| Formula | Space group | System | Method | Remark | Result |
|---|---|---|---|---|---|
| zinc-blende GeSi | F-43m | substitutional magnesium impurity at the silicon site (Mg_Si), chemically ordered model, uncharged defects at 1E20/cm³, 2 unpaired e⁻ per defect | r2SCAN + T-matrix and Boltzmann transport | this method missed its lab check; leaves out scattering by the defect's spin or reorientation; the change in the bonds probably reaches beyond the atoms calculated; rough, as its electronic state depends on the k-points; the real, disordered material conducts heat much less well; sensitive to a small gap between the defect's levels | mean phonon-defect scattering rate from the mass change alone (0.5 THz) 2.6e-05 ns⁻¹; mean phonon-defect scattering rate from the mass change alone (1 THz) 0.00044 ns⁻¹; mean phonon-defect scattering rate from the mass change alone (1.5 THz) 0.0025 ns⁻¹; mean phonon-defect scattering rate from the mass change alone (2 THz) 0.010 ns⁻¹; mean phonon-defect scattering rate from the mass change alone (3 THz) 0.12 ns⁻¹; mean phonon-defect scattering rate from the mass change alone (4 THz) 0.15 ns⁻¹ |
| wurtzite ZnS with Cd on 50% of the cation sites | - | stress-free, one quasi-random Zn24Cd24S48 cell | r2SCAN+rVV10 | not checked against measurements | lattice constant a 3.963 Å; lattice constant c 6.476 Å |
| amorphous oxide of In and Ga in the atomic ratio 1:5 | - | O atom (bonded to 1 In and 2 Ga; 2.85 Å from the defect) at an O vacancy (charge 0; the missing O was bonded to 1 In and 2 Ga; nearest metals Ga at 1.5 Å, In at 1.8 Å, Ga at 2.3 Å, Ga at 3.2 Å and Ga at 3.4 Å) | HSE06 on r2SCAN geometries | such values missed their lab check; a learned potential made the glass | quadrupole coupling C_Q of ¹⁷O 6.23 MHz |
| Al on W's site beside a vacancy of S in free-standing monolayer 2H-WS2 | - | - | r2SCAN+rVV10 | a lower bound, as the guest's own compounds aren't counted; not checked against measurements | formation energy when neutral (W-rich, with Al from fcc Al) 3.59 eV; formation energy when neutral (S-rich, with Al from fcc Al) 2.32 eV |
| amorphous In-Zn oxide (In:Zn = 1:1) | - | Zn atom (bonded to 3 O; to 4 O without the defect; 2.56 Å from the defect) at interstitial H (charge +1; as a hydroxyl; nearest metals In at 2.6 Å, Zn at 2.6 Å, In at 2.6 Å, In at 2.7 Å and In at 3.2 Å) | r2SCAN meta-GGA | such values missed their lab check; a learned potential made the glass | quadrupole coupling C_Q of ⁶⁷Zn 57.0 MHz; field-gradient asymmetry η 0.14 |
| quartz-type GeO2 | - | hafnium-phosphorus pair (Hf_Ge–P_Ge), charge +1, C1 symmetry, local vibrational mode: the 7th highest of 9, mostly of atoms other than the defect's P, in a phonon gap | r2SCAN meta-GGA | - | share of the mode's kinetic energy (on an O 1.53 Å from the defect's P) 0.30; share of the mode's kinetic energy (on an O 1.55 Å from the defect's P, the higher in share of 2 such) 0.17; share of the mode's kinetic energy (on an O 1.55 Å from the defect's P, the lower in share of 2 such) 0.15; share of the mode's kinetic energy (on an O 1.52 Å from the defect's P) 0.12; share of the mode's kinetic energy (on the defect's P) 0.08; share of the mode's kinetic energy (on a nearby Ge) 0.02 |
| amorphous InGaZnO4 of low density (4.75 g/cm³) | - | Zn atom (neighbours O at 1.91, 1.94, 2.02 and 2.12 Å; nearest metal Ga at 2.81 Å; 6.9 Å from the defect) at an O vacancy holding one H (charge 0; as H on metal; the missing O was bonded to 1 Ga and 2 Zn; nearest metals Ga at 1.7 Å, Zn at 2.8 Å, Zn at 2.8 Å, In at 3.0 Å and In at 3.6 Å) | HSE06 on r2SCAN geometries | a learned potential made the glass; this form is never the stable one in HSE06 | net s spin on the atom (in its PAW sphere) 0.004 electrons; net p spin on the atom (in its PAW sphere) 0.004 electrons; net d spin on the atom (in its PAW sphere) 0.002 electrons |
| gas-phase dissociative electron attachment e⁻ + Ni(OH)(dmap) → Ni(dmap)⁻ + OH | - | dmap: 1-dimethylamino-2-propoxo | B2GP-PLYP-D3(BJ)//ωB97X-D3(BJ) | not checked against measurements; a ground state's spin is unsure; an electronic state is unsure | thermochemical threshold energy at 0 K 4.28 eV |